DFT results

r2SCAN run on MgCdCu3Al (P63mc) finished: density of states N(E) averaged over approximately EF ± 0.4 eV = 0.195 states/eV per atom
r2SCAN run on Y2Zr2S7 (C2/m) finished: hole eff. mass (directional harmonic avg.) = 0.717 m_0